DFT results

r2SCAN gives Ni substituting for Cu at the (111) coherent twin boundary in Cu [Fm-3m, cubic] (remark: not checked against measurements) a ΔE_seg (site adjacent to the fault plane, nearest position, negative = segregation favored) of 0.021 eV and a segregation energy at the lowest-energy site near the fault (negative = bound) of -0.005 eV. r2SCAN predicts that (111) cleavage with H occupying interstitial sites on the fracture plane in Si [Fd-3m, cubic] (7.8 H per nm² or 1 per primitive cell of the plane, neutral cell, cut between atomic planes 2.36 Å apart, with H on the relaxed surface after cleaving) has a q_Bader(H) of -0.63 e, a shortest H-Si interatomic distance of 1.493 Å, a z(H) − z(topmost host atom) of 1.49 Å and a H magnetic moment of 0.00 Bohr magnetons. r2SCAN + transition-state theory with r2SCAN vibrations gives the Si vacancy on Si-terminated R-3m CaSi2(0001) (ideal cut, lowest-energy termination) (remark: this method missed its lab check on pure metals' adatoms; this ideal face wouldn't be stable in equilibrium) a log10 of the defect diffusivity in cm²/s at 300 °C of -4.9, a log10 of the surface diffusion coefficient for mass transport times layer thickness, δD_s in cm³/s, at 100 °C for the stoichiometric crystal of -28.1, a log10 of the surface diffusion coefficient for mass transport times layer thickness, δD_s in cm³/s, at 300 °C for the stoichiometric crystal of -21.0 and a log10 of the surface diffusion coefficient for mass transport times layer thickness, δD_s in cm³/s, at 400 °C for the stoichiometric crystal of -19.1. LAK on r2SCAN geometries predicts that an O atom (bonded to 3 In; 3.74 Å from the defect) at an O vacancy (charge +2; the missing O was bonded to 3 In and 1 Zn; nearest metals Zn at 1.9 Å, In at 2.1 Å, In at 2.4 Å, In at 2.9 Å and In at 3.3 Å) in indium zinc oxide (amorphous, 2 In per 1 Zn) (remark: such values missed their lab check; a learned potential made the glass; includes a lasting rearrangement of the glass) has a ¹⁷O C_Q of 3.38 MHz.